Computed values

crystal  space group  system  functional  remark  base-10 logarithm of the solid solubility of sulfur at 100 °C in atoms per matrix atom  base-10 logarithm of the solid solubility of sulfur at 400 °C in atoms per matrix atom  base-10 logarithm of the solid solubility of sulfur at 800 °C in atoms per matrix atom
Rh (rhodium)  Fm$\bar{3}$m  point defect S$_{\mathrm{i}}$, in equilibrium with H$_{2}$S and H$_{2}$ at 1 bar each, compound phases excluded  r2SCAN  not checked against measurements  -31.2  -18.6  -12.7